Simulation summary

Formula & Space group & System & Functional & Result \\
\hline
C$_6$Br$_6$ & P2$_1$/c, #14 & +1.5% biaxial strain in the (100) plane & r2SCAN+D3(BJ)-ATM+SOC & average electron effective mass 0.65 mₑ \\
Ca$_2$GdIr & Cmcm, #63 & - & SevenNet-0 (machine-learned potential) & bulk modulus K 26 GPa \\